{"compound": "MoNb", "space_group": "Cmmm, No. 65", "method": "r2SCAN meta-GGA", "electronic density of states near the Fermi level (within about 0.2 eV) [states/eV per atom]": 0.653}
{"compound": "PtSSe", "space_group": "P21/m, No. 11", "method": "vdW-DF-cx", "remark": "doubtful", "electronic density of states near the Fermi level (within about 0.2 eV) [states/eV per atom]": 0.165}
{"compound": "SnTaSe4", "space_group": "P2/m, No. 10", "system": "ultrathin sheet, layer count 1", "method": "rev-vdW-DF2", "electronic density of states near the Fermi level (within about 0.2 eV) [states/eV per atom]": 0.439}
{"compound": "BaSi2 (11-20)", "space_group": "P6/mmm, No. 191", "system": "12.3-Å-thick slab", "method": "DFT (PBE)", "electronic density of states near the Fermi level (within about 0.2 eV) [states/eV per atom]": 0.352}
{"compound": "oP10-FeB4", "method": "DFT-LDA", "electronic density of states near the Fermi level (within about 0.2 eV) [states/eV per atom]": 0.354}
{"compound": "MoGeSi (110)", "space_group": "I4mm, No. 107", "system": "4.6-Å-thick slab", "method": "PBEsol+SOC", "electronic density of states near the Fermi level (within about 0.2 eV) [states/eV per atom]": 0.776}
{"compound": "L12 Ag3Mg", "space_group": "Pm-3m, No. 221", "method": "DFT (PBEsol)", "electronic density of states near the Fermi level (within about 0.2 eV) [states/eV per atom]": 0.285, "Fermi velocity averaged over the Fermi surface [10⁵ m/s]": 12.03}
{"compound": "SiTiN2 (11-20)", "space_group": "R-3m, No. 166", "system": "5.6-Å-thick slab", "method": "DFT (PBEsol)", "electronic density of states near the Fermi level (within about 0.2 eV) [states/eV per atom]": 0.630}
{"compound": "2H-LaBr2", "space_group": "P63/mmc", "system": "sheet, 3 layers", "method": "PBE+D3(BJ)", "electronic density of states near the Fermi level (within about 0.2 eV) [states/eV per atom]": 1.472}
{"compound": "KNiS2", "space_group": "C2/c", "system": "(001) surface, 5.1 Å film", "method": "DFT (PBE)", "electronic density of states near the Fermi level (within about 0.2 eV) [states/eV per atom]": 1.447}
{"compound": "MoP", "space_group": "P-6m2", "system": "(11-20) surface, 8.1 Å film", "method": "DFT (PBE)", "electronic density of states near the Fermi level (within about 0.2 eV) [states/eV per atom]": 0.953}
{"compound": "ordered Ta0.5Nb0.5", "system": "(100)-oriented slab, approximately 10 Å thick, {100} in cubic notation, with titanium replacing the outermost niobium", "method": "DFT (PBEsol)", "electronic density of states near the Fermi level (within about 0.2 eV) [states/eV per atom]": 0.965}
{"compound": "PdPtGeSi (010)", "space_group": "Pmc21, No. 26", "system": "12.2-Å-thick slab", "method": "MS2", "electronic density of states near the Fermi level (within about 0.2 eV) [states/eV per atom]": 0.377}
{"compound": "TiHfGe2Si2 (110)", "space_group": "F222, No. 22", "system": "10.9-Å-thick slab", "method": "DFT (PBEsol)", "electronic density of states near the Fermi level (within about 0.2 eV) [states/eV per atom]": 0.508}
{"compound": "NbZrHfN3 (11-20)", "space_group": "P3m1, No. 156", "system": "9.5-Å-thick slab", "method": "DFT-LDA", "electronic density of states near the Fermi level (within about 0.2 eV) [states/eV per atom]": 0.413}
{"compound": "VWO4 (010)", "space_group": "Cmmm, No. 65", "system": "6.9-Å-thick slab", "method": "WC", "electronic density of states near the Fermi level (within about 0.2 eV) [states/eV per atom]": 0.520, "spin polarisation of the electronic states near the Fermi level [%]": 30.97, "maximum atom-resolved spin moment [μB]": 1.713}
{"compound": "ordered NiGe0.5Si0.5 (110)", "space_group": "Pmm2, No. 25", "system": "6.8-Å-thick slab", "method": "DFT (PBEsol)", "electronic density of states near the Fermi level (within about 0.2 eV) [states/eV per atom]": 0.371}
{"compound": "L12 Co3Ta", "method": "r2SCAN meta-GGA", "electronic density of states near the Fermi level (within about 0.2 eV) [states/eV per atom]": 0.681, "Fermi velocity averaged over the Fermi surface [10⁵ m/s]": 3.090}
{"compound": "B2 FeTi (110)", "system": "12.4-Å-thick slab", "method": "DFT (PBE)", "remark": "doubtful", "electronic density of states near the Fermi level (within about 0.2 eV) [states/eV per atom]": 0.691}
{"compound": "CoFe3 (100)", "space_group": "Pmma, No. 51", "system": "4.0-Å-thick slab", "method": "DFT-LDA", "electronic density of states near the Fermi level (within about 0.2 eV) [states/eV per atom]": 1.093, "spin polarisation of the electronic states near the Fermi level [%]": -46.60, "maximum atom-resolved spin moment [μB]": 2.709}
{"compound": "ordered Sn0.5Ge0.25Si0.25", "system": "(010)-oriented slab, ~8 Å thick, indexed on the ordered crystal's axes, outermost Ge replaced by As", "method": "DFT (PBEsol)", "remark": "doubtful", "electronic density of states near the Fermi level (within about 0.2 eV) [states/eV per atom]": 0.509}
{"compound": "MoTiC (11-20)", "space_group": "P3m1, No. 156", "system": "4.5-Å-thick slab", "method": "DFT (PBE)", "electronic density of states near the Fermi level (within about 0.2 eV) [states/eV per atom]": 0.822}
{"compound": "ZrGe", "space_group": "Pnma", "system": "(100) surface, 14.0 Å film", "method": "DFT (PBEsol)", "electronic density of states near the Fermi level (within about 0.2 eV) [states/eV per atom]": 0.515}
{"compound": "orthorhombic OsB2 (100)", "space_group": "Pmmn, No. 59", "system": "5.8-Å-thick slab", "method": "r2SCAN meta-GGA", "electronic density of states near the Fermi level (within about 0.2 eV) [states/eV per atom]": 0.310}
{"compound": "ordered Hf0.25Zr0.75 (11-20)", "space_group": "P-6m2, No. 187", "system": "7.9-Å-thick slab", "method": "RPBE", "electronic density of states near the Fermi level (within about 0.2 eV) [states/eV per atom]": 0.976}
{"compound": "YB6 (111)", "space_group": "Pm-3m, No. 221", "system": "11.8-Å-thick slab", "method": "DFT (PBEsol)", "electronic density of states near the Fermi level (within about 0.2 eV) [states/eV per atom]": 0.105}
{"compound": "ordered W0.5Mo0.5 (010)", "space_group": "Cmmm, No. 65", "system": "11.1-Å-thick slab", "method": "DFT (PBEsol)", "electronic density of states near the Fermi level (within about 0.2 eV) [states/eV per atom]": 0.754}
{"compound": "rock salt AlAs (001)", "system": "15.9-Å-thick slab", "method": "r2SCAN meta-GGA", "electronic density of states near the Fermi level (within about 0.2 eV) [states/eV per atom]": 0.379}
{"compound": "TaSiC2 (11-20)", "space_group": "P3m1, No. 156", "system": "4.8-Å-thick slab", "method": "DFT (PBEsol)", "electronic density of states near the Fermi level (within about 0.2 eV) [states/eV per atom]": 0.226}
{"compound": "hexagonal close-packed Zr (10-10)", "system": "8.3-Å-thick slab", "method": "DFT (PBE)", "electronic density of states near the Fermi level (within about 0.2 eV) [states/eV per atom]": 1.665}
{"compound": "Ag (001)", "system": "6.2-Å-thick slab", "method": "DFT (PBEsol)", "electronic density of states near the Fermi level (within about 0.2 eV) [states/eV per atom]": 0.342}
{"compound": "PtPdSTe", "space_group": "R3m, No. 160", "system": "ultrathin sheet, 2L", "method": "r2SCAN meta-GGA", "electronic density of states near the Fermi level (within about 0.2 eV) [states/eV per atom]": 0.511}